| compound | system | theory | remark | result |
|---|---|---|---|---|
| aqueous-phase reaction of H3PO4 with AlCl2(SbH2)(H2O) to form P(O)(OH)2(OAlCl2(H2O)) and SbH3 | undissociated species, c = 1 mol/L, pure H2O as implicit solvent only | PBE0-D3(BJ)/SMD//B3LYP-D4 | checked against only a few measurements | change in Gibbs energy on reaction at 25 °C -102.3 kJ mol⁻¹ |
| the aqueous reaction HF + SiF3(SiH2OH) → SiF4 + SiH3(OH) | undissociated molecules at 1 mol/L in pure water, no explicit solvent | ωB97M-V/SMD//B3LYP-D4 | checked against only a few measurements; the continuum hydrates HF too weakly | change in Gibbs energy on reaction at 25 °C -141.5 kJ mol⁻¹; electronic energy change of the reaction -134.5 kJ mol⁻¹ |
| aqueous-phase reaction between SiF3(NHSiF3) and H3PO4 giving SiF3(OP(O)(OH)2) and SiF3(NH2) | undissociated species, c = 1 mol/L, pure H2O as implicit solvent only | PBE0-D3(BJ)/SMD//B3LYP-D4 | checked against only a few measurements | change in Gibbs energy on reaction at 25 °C -26.3 kJ mol⁻¹ |
| HF + AlCl2(AsH2)(H2O) reaction yielding AsH3 + AlFCl2(H2O) in water | undissociated species, c = 1 mol/L, pure H2O as implicit solvent only | DLPNO-CCSD(T)/CBS//B3LYP-D4 plus ωB97M-V/SMD solvation | checked against only a few measurements; the continuum hydrates HF too weakly | change in Gibbs energy on reaction at 25 °C -132.5 kJ mol⁻¹ |
| HF + Cd(OH)(TeH)(H2O)2 reaction yielding CdF(OH)(H2O)2 + TeH2 in water | undissociated species, c = 1 mol/L, pure H2O as implicit solvent only | ωB97M-V/C-PCM//B3LYP-D4 | checked against only a few measurements | change in Gibbs energy on reaction at 25 °C 63.6 kJ mol⁻¹ |
| SiF3(NHBH2) + H2O reaction yielding BH2(NH2) + SiF3(OH) in water | undissociated species, c = 1 mol/L, pure H2O as implicit solvent only | ωB97M-V/SMD//B3LYP-D4 | checked against only a few measurements | change in Gibbs energy on reaction at 25 °C -55.1 kJ mol⁻¹; electronic energy change of the reaction -44.0 kJ mol⁻¹ |
| H2O + GeH2F(SiH3) reaction yielding GeH2F(OH) + SiH4 in water | undissociated species, c = 1 mol/L, pure H2O as implicit solvent only | ωB97M-V/SMD//B3LYP-D4 | checked against only a few measurements | change in Gibbs energy on reaction at 25 °C -36.2 kJ mol⁻¹; electronic energy change of the reaction -20.6 kJ mol⁻¹ |
| the aqueous reaction H2O + Si(OH)3(Si(SiH3)3) → Si(OH)4 + SiH(SiH3)3 | undissociated molecules at 1 mol/L in pure water, no explicit solvent | ωB97M-V/C-PCM//B3LYP-D4 | checked against only a few measurements | change in Gibbs energy on reaction at 25 °C -117.2 kJ mol⁻¹ |
| the aqueous reaction H2O + Sn(OH)(OSnOH) → Sn(OH)2 + Sn(OH)2 | undissociated molecules at 1 mol/L in pure water, no explicit solvent | r2SCAN-D4/SMD//B3LYP-D4 | checked against only a few measurements | change in Gibbs energy on reaction at 25 °C -8.3 kJ mol⁻¹ |
| the aqueous reaction CH3C(O)OOH + GeH(GeH3)(SiH3)2 → CH3COOH + Ge(OH)(GeH3)(SiH3)2 | undissociated molecules at 1 mol/L in pure water, no explicit solvent | DLPNO-CCSD(T)/CBS//B3LYP-D4 plus ωB97M-V/SMD solvation | checked against only a few measurements | change in Gibbs energy on reaction at 25 °C -353.4 kJ mol⁻¹ |
| aqueous-phase reaction of H3PO4 with Ge(GeH3)3(OGeH3) to form P(O)(OH)2(OGe(GeH3)3) and GeH3(OH) | undissociated species, c = 1 mol/L, pure H2O as implicit solvent only | LC-ωPBE-D3(BJ)/SMD//B3LYP-D4 | checked against only a few measurements | change in Gibbs energy on reaction at 25 °C -22.6 kJ mol⁻¹ |
| H2O2 + Hf(OH)3(NHHfF3) reaction yielding HfF3(OOH) + Hf(OH)3(NH2) in water | undissociated species, c = 1 mol/L, pure H2O as implicit solvent only | PBE0-D3(BJ)/SMD//B3LYP-D4 | checked against only a few measurements | change in Gibbs energy on reaction at 25 °C -50.4 kJ mol⁻¹ |
| aqueous reaction H3PO4 + In(OH)2(NHInF(OH)(H2O))(H2O) → P(O)(OH)2(OInF(OH)(H2O)) + In(OH)2(NH2)(H2O) | undissociated species, c = 1 mol/L, pure H2O as implicit solvent only | PBE0-D3(BJ)/SMD//B3LYP-D4 | checked against only a few measurements | change in Gibbs energy on reaction at 25 °C -31.5 kJ mol⁻¹ |
| aqueous-phase reaction of H3PO4 with Si(OH)2(CF3)(OSiH3) to form Si(OH)2(CF3)(OP(O)(OH)2) and SiH3(OH) | undissociated species, c = 1 mol/L, pure H2O as implicit solvent only | r2SCAN-D4/SMD//B3LYP-D4 | checked against only a few measurements | change in Gibbs energy on reaction at 25 °C 19.7 kJ mol⁻¹ |
| Si(NH2)2(NHSiH3)2 + H2O2 reaction yielding NH3 + Si(NH2)(OOH)(NHSiH3)2 in water | undissociated species, c = 1 mol/L, pure H2O as implicit solvent only | ωB97M-V/C-PCM//B3LYP-D4 | checked against only a few measurements | change in Gibbs energy on reaction at 25 °C -39.4 kJ mol⁻¹ |
| CH3C(O)OOH + SiH(NH2)2(SiH3) reaction yielding CH3COOH + SiH(NH2)2(OSiH3) in water | undissociated species, c = 1 mol/L, pure H2O as implicit solvent only | ωB97M-V/SMD//B3LYP-D4 | checked against only a few measurements | change in Gibbs energy on reaction at 25 °C -547.9 kJ mol⁻¹; electronic energy change of the reaction -558.0 kJ mol⁻¹ |